1. (1 0 0) YCuAsP surface (P4/nmm, #129), thickness t = 3.8 Å: DFT (PBEsol) surface energy per unit area 1.27 J/m²
2. AlIn2GaP4 (P-42m, #111): DFT-LDA formation energy per atom -0.36 eV atom⁻¹
3. B20 NiSi (P213), (001) surface, 13.4 Å film: DFT (PBEsol) electronic density of states near the Fermi level (within about 0.2 eV) 0.354 states/eV per atom
4. (10-10) SnPb2Si3Ge6 surface (P31m, #157), thickness t = 12.4 Å: DFT-LDA (remark: doubtful: it includes the strain energy of another functional's geometry) surface energy per unit area 0.79 J/m²
5. WTaS2Se2 (P-6m2, #187), neutral interstitial lithium atom, 24-atom supercell, referenced to the pure elements: PET-OMat-S (machine-learned potential) (remark: doubtful: it includes the strain energy of another functional's geometry) defect formation enthalpy ΔHf -1.10 eV
6. reidite (ZrSiO4): HSE06 hybrid DFT calculated smallest direct gap 6.042 eV
7. InGa2As3 (Imm2), (100) surface, 8.2 Å film: HSEsol valence band maximum below the vacuum level 5.36 eV
8. t-HfO2: vdW-DF-cx calculated smallest direct gap 4.674 eV; vs measured: HfO2 (phase not stated): smallest direct gap 5.9 eV